Computed values

r2SCAN ΔSCF gives a Rh-for-Mg substitution (Rh_Mg) in periclase (magnesium monoxide) (charge +1, atom: Mg with 6 O at 2.07 to 2.15 Å, 4.2 Å from the defect) (remark: such values missed their lab check, which had only other elements; the frozen core may make Mg's shifts 10 to 20% too large) a change in magnesium 2p binding energy from its perfect-crystal value of 0.41 eV, an initial-state Mg 2p binding-energy shift with respect to the pristine crystal of 0.44 eV and a final-state contribution to the Mg 2p core-level shift relative to the perfect crystal of -0.03 eV.